{"formula": "InGa5P2As4", "sg": "Cm", "case": "neutral Ga vacancy (site 4 of 5), 36-atom cell", "xc": "DFT-r2SCAN", "average outward breathing displacement of the defect's nearest neighbours [Å]": -0.117, "largest host-atom relaxation distance [Å]": 0.173}
{"formula": "tetragonal Al5 Cu1 Hf1", "sg": "P4/mmm, no. 123", "case": "neutral hafnium vacancy, 28-atom simulation cell", "xc": "DFT-r2SCAN", "average outward breathing displacement of the defect's nearest neighbours [Å]": -0.073, "largest host-atom relaxation distance [Å]": 0.083}